Calculated properties

PET-OMAD-S (machine-learned potential) run on B2 AlIr in Pm-3m finished: ν (Hill average) = 0.285, longitudinal wave velocity of the polycrystalline aggregate = 5.271 km s⁻¹, S-wave velocity of the polycrystalline material = 2.888 km s⁻¹, elastic Debye temperature θD = 404.1 K
DD-r²SCANH run on In1 Ir1 S1 in Pmn21 finished: calculated smallest valence-to-conduction band gap at the same k-point = 1.140 eV
r²SCAN+D3(BJ)-ATM run on β-BaHfP2O8 (remark: doubtful) finished: hole effective mass (harmonic mean over directions) = 2.025 m0
mTASK run on Ag1 B1 Ge1 O4 in I-4 finished: calculated smallest valence-to-conduction band gap at the same k-point = 3.898 eV
r2SCAN run on Ag1 Ru1 Ti1 Y1 in P4mm finished: phonon contribution to the basal-plane electrical resistivity at 300 K = 41.70 μΩ·cm, c-axis ρe-ph at 300 K = 45.38 μΩ·cm, electron-phonon interaction constant lambda = 0.543, electronic mean free path at T = 300 K = 3.241 nm
PET-MAD-S 1.6+D3(BJ) (machine-learned potential) run on As3 Ga8 P4 Sb1 in P3m1 finished: C44 = 35.60 GPa, ν (Hill average) = 0.249, empirical-model Hv = 6.464 GPa, longitudinal wave velocity of the polycrystalline aggregate = 5.119 km s⁻¹, S-wave velocity of the polycrystalline material = 2.961 km s⁻¹, elastic Debye temperature θD = 350.0 K
HSE06 run on Si5 Sn1 in I-4m2, uniaxial strain ε = +1.5% along [001] finished: calculated Eg = 0.86 eV
r2SCAN run on Cs1 K1 Li2 Te4 Zr1 in P2 (remark: without LO-TO splitting) finished: highest-frequency Γ mode without LO–TO splitting = 353 cm-1
BEEF-vdW run on Pb3 S1 Se2 in C2/c (remark: doubtful) finished: electron band mass = 0.16 m0
PBEsol run on Al1 In1 N2 in P-4m2, at p = 1.5 GPa finished: volumetric change = -0.877 %
SevenNet-0 (machine-learned potential) run on Fe1 O2 Se4 V1 Y2 in C2/m finished: VRH shear modulus G = 35.36 GPa, E_Hill = 94.16 GPa, max. Γ phonon freq. (computed cell) = 347.0 cm-1, ν (Hill average) = 0.331, longitudinal wave velocity of the polycrystalline aggregate = 4.824 km s⁻¹, S-wave velocity of the polycrystalline material = 2.423 km s⁻¹
r²SCAN+rVV10 run on Hg1 Se1 Te2 Zn2 in Cm finished: electron band mass = 0.06 m0
LDA run on Cd1 I4 Li2 in P-42m finished: mean atomic volume = 32.9 Å^3/atom
SevenNet-0 (machine-learned potential) run on Nb2VAu in Ama2 finished: compression modulus = 180 GPa
HSE06 run on Ac1 O6 Sc1 Te1 in P312, uniaxial strain ε = -2% along [0001] finished: strain averaged over the two transverse directions = 0.496 %
LDA run on Bi1 H6 Li1 in P312 finished: mean atomic volume = 9.5 Å^3/atom
r²SCAN+D3(BJ)-ATM run on Li2 Na1 S1 Se8 in Imm2 finished: formation energy = -0.46 eV per atom
HSE06 run on AlGaSb2O8 in P2 finished: calculated smallest valence-to-conduction band gap at the same k-point = 3.723 eV
r²SCAN+D3(BJ) run on YBr2Cl in P1, on the lattice of ScBr2Cl finished: calculated smallest valence-to-conduction band gap at the same k-point = 4.144 eV
PBEsol run on MgB2O4 (magnesium metaborate) in Cccm finished: elastic Debye temperature θD = 731.4 K
r2SCAN run on Ag1 Cu1 Se2 Si1 Te2 Zn1 in P1 finished: formation energy = -0.32 eV per atom
r2SCAN run on Au1 Cu3 in P63/mmc finished: formation energy = -0.04 eV per atom [experiment: Au1 Cu3 (phase not stated): formation enthalpy -6.84 kcal/mol (298.15 K)]
HLE16 run on C2 N4 Si1 in Pn-3m, at p = 2 GPa finished: mean clamped-ion dielectric constant = 2.334, mean long-wavelength refractive index = 1.528, birefringence (ne − no) = 0.000
HSE06 run on BaN2 in I4/mmm finished: calculated Eg = 0.00 eV
r2SCAN run on MoC (molybdenum monocarbide) in Cmcm, at p = 8 GPa finished: a-axis length = 3.004 Å, lattice constant b = 9.602 Å, c = 2.972 Å, density = 8.366 g/cm³, mean NN distance = 2.118 Å, min. Mo–1NN distance = 2.118 Å [experiment: MoC (phase not stated) at ambient pressure: density 8.48 g/cm³ (pycnometry)]
r2SCAN run on BaAg2TiF8 in P2/m, at 8 GPa finished: lowest zone-centre optic mode frequency (negative when imaginary) = 38.45 cm-1, mean clamped-ion dielectric constant = 3.027, mean long-wavelength refractive index = 1.740
MS2 run on Y2AuPd in Fm-3m finished: formation energy = -0.85 eV per atom
r2SCAN run on Sr2Zn2In2GaSn3 in C2 finished: formation energy = -0.37 eV per atom
SevenNet-l3i5 (machine-learned potential) run on CsNaMg2Sb2 in P-3m1 finished: compression modulus = 17 GPa
r2SCAN run on RbPbSbCl6 in P312, at 1 GPa finished: a-axis length = 7.251 Å, c = 6.537 Å, density = 3.499 g/cm³, mean NN distance = 2.747 Å, min. Sb–1NN distance = 2.662 Å, longest Sb bond length in the first coordination shell = 2.662 Å
PBEsol run on Al3 As3 In4 P4 in R3m finished: lowest zone-centre optic mode frequency (negative when imaginary) = 30.96 cm-1, isotropic average of the lattice thermal conductivity tensor at 300 K = 18.16 W/(m K), phonon thermal conductivity κph in the plane normal to c at 300 K = 21.55 W/(m K), κL,c(300 K) = 11.37 W/(m K), mean phonon thermal conductivity κph at 300 K, excluding phonon-isotope scattering = 18.20 W/(m K)
PET-OMat-S (machine-learned potential) run on Ga3 Ir3 Li1 Mg2 Ni3 in Imm2 finished: formation energy = -0.39 eV per atom